DFT results

Crystal & Symmetry & Case & Functional & Remark & m_e* [m_e] \\
\hline
3R-silver indium oxide & - & +3.6% biaxial strain in the (0001) plane & PBE+D3 & doubtful: the gap is so narrow that the bands may be inverted & 0.31 \\
vacancy-ordered double perovskite cesium hexachlorostannate(IV) & - & - & AM05 & - & 0.67 \\
InAl2BN4 & P-42m & -2% uniaxial strain along [001] & PBEsol & - & 0.27 \\
NaZnF3 & Pm-3m & - & PBEsol & - & 0.46 \\